First-principles data

r2SCAN+rVV10 predicts that a tetragonal PbZr0.5Ti0.5O3(001) thin film (space group P4mm) with iridium (001) top and bottom electrodes shorted together (16 cation planes thick, ending in (Zr,Ti)O2 below and PbO above, ordered alloy, fcc Ir strained to fit the film, abrupt single-domain model, polarized away from the top interface, planes counted from the interface that the polarization points away from) (remark: not checked against measurements) has a plane-resolved DOS at E = EF in cation plane no. 7 of 4.3e-05 per eV per cation, a plane-resolved DOS at E = EF in cation plane no. 8 of 2.5e-06 per eV per cation, a plane-resolved DOS at E = EF in cation plane no. 9 of 5.7e-06 per eV per cation, a plane-resolved DOS at E = EF in cation plane no. 10 of 1.1e-05 per eV per cation, a plane-resolved DOS at E = EF in cation plane no. 11 of 3e-05 per eV per cation and a plane-resolved DOS at E = EF in cation plane no. 12 of 0.00021 per eV per cation.
r2SCAN+rVV10 gives a shorted thin-film capacitor of wurtzite-structured Al0.67Sc0.33N(0001) with Ti-terminated TiN(111) as top and bottom electrodes (8 cation planes thick, ordered alloy with zigzag chains of the rarer cation, rock-salt TiN strained to fit the film, abrupt single-domain model, with Mo in place of the metal of the electrode's first plane at its top interface, polarized toward the top interface, planes counted from the interface that the polarization points away from) (remark: not checked against measurements; the electrode is strained by up to 5.6%) a plane-resolved DOS at E = EF in cation plane no. 7 of 0.012 per eV per cation and a plane-resolved DOS at E = EF in cation plane no. 8 of 0.047 per eV per cation.
r2SCAN+rVV10 predicts that the short-circuited RuO2(100)/Pca2_1-Hf0.5Zr0.5O2(001)/RuO2(100) heterostructure with each electrode terminated by its O plane (8 cation planes thick, ordered alloy, rutile RuO2 strained to fit the film, abrupt single-domain model, polarization counted from cubic fluorite, with 1/2 O removed and 1/2 F added for each outermost cation at its top interface, polarized away from the top interface, planes counted from the interface that the polarization points away from) (remark: not checked against measurements) has a plane-resolved DOS at E = EF in cation plane no. 7 of 0.0026 per eV per cation and a plane-resolved DOS at E = EF in cation plane no. 8 of 0.050 per eV per cation.
r2SCAN+rVV10 gives a RhAl(110)/Pca2_1-HfO2(001)/RhAl(110) heterostructure under short-circuit boundary conditions (8 cation planes thick, CsCl-type RhAl strained to fit the film, abrupt single-domain model, polarization counted from cubic fluorite, polarized from bottom to top, with one O moved from the film's outermost layer into the electrode at the bottom interface, one per 79 Å², neutral cell, planes counted from the interface that the polarization points away from) (remark: not checked against measurements; an electrode reconstructed) a plane-resolved DOS at E = EF in cation plane no. 7 of 0.0038 per eV per cation and a plane-resolved DOS at E = EF in cation plane no. 8 of 0.070 per eV per cation.
r2SCAN+rVV10 gives a shorted capacitor of polar (Pca21) Hf0.5Zr0.5O2 (001) between W(110) electrodes (8 cation planes thick, ordered alloy, bcc W strained to fit the film, abrupt single-domain model, polarization counted from cubic fluorite, polarized from bottom to top, with one added O atom between cation planes 6 and 7 from the bottom, one per 79 Å², neutral cell, planes counted from the interface that the polarization points away from) (remark: not checked against measurements; the added atom left the layer that it was put in) a plane-resolved DOS at E = EF in cation plane no. 7 of 0.0073 per eV per cation and a plane-resolved DOS at E = EF in cation plane no. 8 of 0.19 per eV per cation.
r2SCAN+rVV10 predicts that a tetragonal PbTiO3(001) thin film (space group P4mm) with gold (001) top and bottom electrodes shorted together (N = 16 cation planes, bottom termination TiO2, top termination PbO, fcc Au electrodes strained into registry with the film, abrupt monodomain model, P up obtained spontaneously from P down, counting from the bottom interface) (remark: not checked against measurements; the electrode is strained by up to 5.7%) has a plane-resolved DOS at E = EF in cation plane no. 7 of 5.7e-06 per eV per cation, a plane-resolved DOS at E = EF in cation plane no. 8 of 4.5e-06 per eV per cation, a plane-resolved DOS at E = EF in cation plane no. 9 of 2.1e-06 per eV per cation, a plane-resolved DOS at E = EF in cation plane no. 10 of 3.6e-05 per eV per cation, a plane-resolved DOS at E = EF in cation plane no. 11 of 4.9e-05 per eV per cation and a plane-resolved DOS at E = EF in cation plane no. 12 of 0.00038 per eV per cation.
r2SCAN+rVV10 gives a shorted thin-film capacitor of wurtzite-structured Zn0.67Mg0.33O(0001) with Hf-terminated HfN(111) as top and bottom electrodes (8 cation planes thick, ordered alloy (minority cations in zigzag chains), epitaxially strained rock-salt HfN, single polar domain, cation planes indexed along the polarization direction) (remark: not checked against measurements; an interface reacted) a plane-resolved DOS at E = EF in cation plane no. 7 of 0.019 per eV per cation and a plane-resolved DOS at E = EF in cation plane no. 8 of 0.061 per eV per cation.
r2SCAN+rVV10 gives a wurtzite-phase AlN(0001) layer between two platinum (111) contacts held at the same potential (8 cation planes thick, fcc Pt strained to fit the film, abrupt single-domain model, with 2/3 N added for each outermost cation at its top interface, polarized toward the top interface, planes counted from the interface that the polarization points away from) (remark: not checked against measurements; an electrode reconstructed) a plane-resolved DOS at E = EF in cation plane no. 7 of 0.00077 per eV per cation and a plane-resolved DOS at E = EF in cation plane no. 8 of 0.0055 per eV per cation.
r2SCAN+rVV10 predicts that a shorted capacitor of wurtzite GaN (0001) between IrO2-ended SrIrO3(001) electrodes (8 cation planes thick, cubic perovskite SrIrO3 strained to fit the film, single domain, planes counted from the interface that the polarization points away from) (remark: not checked against measurements; an electrode reconstructed; an interface reacted) has a plane-resolved DOS at E = EF in cation plane no. 7 of 0.0072 per eV per cation and a plane-resolved DOS at E = EF in cation plane no. 8 of 0.030 per eV per cation.